DFT results

At the HSE level, magnesium gallium oxide (Mg6GaO8) in Fm-3m shows a density of states N(E) averaged over approximately EF ± 0.4 eV of 0.359 states/eV per atom.
At the HSEsol level, the (110) facet of Cu-Al compound Cu2Al5 in I4/mmm (film thickness 9.9 Å) shows a density of states N(E) averaged over approximately EF ± 0.2 eV of 0.323 states/eV per atom.
According to r2SCAN+SOC, a neutral Ga vacancy (next to 1 Fe, 9 Ga and 1 Mn) in MnFeGa12 in Amm2 (28-atom cell) (remark: doubtful: a label or description may not fit the structure that was computed) has a density of states N(E) averaged over approximately EF ± 0.4 eV of 0.335 states/eV per atom.
According to LDA, a (001) thin film of Pt-Cu compound Pt2Cu (slab thickness of about 11 Å) has a calculated Eg of 0.00 eV.
At the GGA-PBEsol level, the neutral V_Ba defect in Ba2PI in R-3m (28-atom simulation cell) shows a total magnetic moment per cell of 2 μB and a largest local magnetic moment (spin contribution) of 0.410 μB.
At the PET-OMat-S (machine-learned potential) level, the Br_Cl defect in rubidium gold chloride (Rb2AuCl) in R-3m (on 1 of 7 sublattice sites) shows a substitutional energy of 0.43 eV.
According to r²SCAN, the Co_Sn defect in kesterite-type Cu2ZnSnSe4 (on 1 of 5 sublattice sites) (remark: doubtful: the moment doesn't fit the electron count, so bands are partly filled on this k-mesh) has a total magnetic moment per cell of 1.228 μB and a largest local magnetic moment (spin contribution) of 2.181 μB.
According to BEEF-vdW, the Mn_Rh defect in potassium rhodium selenide (KRhSe2) in R3m (14.3% Mn-doped) has a total magnetic moment per cell of 4 μB and a largest local magnetic moment (spin contribution) of 3.864 μB.
At the HISS+SOC level, the (10-10) facet of indium bismuth selenide (InBiSe2) in R-3m (film thickness 11.0 Å) (remark: doubtful: it includes the strain energy of another functional's geometry) shows an E_surf of 0.31 J m⁻².
At the r2SCAN+SOC level, the (10-11) facet of palladium tin antimonide (Pd2Sn4Sb) in R-3m (film thickness 7.7 Å) shows a density of states N(E) averaged over approximately EF ± 0.2 eV of 0.482 states/eV per atom.
According to TM, the neutral V_Cd defect in Mg2CdTeO6 in R3 (40-site supercell, all Δμ = 0 relative to the elemental phases) (remark: doubtful: it includes the strain energy of another functional's geometry) has a ΔEf of 5.43 eV.
At the r²SCAN level, the InAlPSb (010) surface in Cc (film thickness 17.0 Å) shows a CBM depth below vacuum of 3.95 eV.